RPBE gives the (010) surface of In2GaAsSb2 (space group Imm2) (13.5 Å film) a specific surface energy of 0.33 J m-2.

PET-OMat-S (machine-learned potential) predicts that the (101) surface of KFe$_{2}$As$_{2}$ (space group I4/mmm, tetragonal) (7.2-Å-thick slab) has a specific surface energy of 0.80 J m-2.